Computed values

At the DFT-r2SCAN level, diffusion of tin along the Σ3 (112)[1-10] symmetrical tilt grain boundary in face-centered cubic rhodium (remark: this method missed its lab check) shows a sum of migration energy along [1-10] and any defect formation energy of 2.41 eV, a sum of migration energy along [11-1] and any defect formation energy of 2.56 eV, an activation energy in the easiest direction minus the bulk value of -1.01 eV and an activation enthalpy of s·δ·Dgb relative to volume diffusion, lowest-energy direction of -1.31 eV.
According to DFT-PBEsol, F diffusion along the Σ7 (21-30)[0001] symmetric tilt grain boundary in hcp Ru (remark: the same calculation in r2SCAN missed its lab check) has a sum of migration energy along [0001] and any defect formation energy of 0.79 eV, a sum of migration energy along [4-510] and any defect formation energy of 3.06 eV, an activation energy in the easiest direction minus the bulk value of -1.13 eV and an activation enthalpy of s·δ·Dgb relative to volume diffusion, lowest-energy direction of -3.36 eV.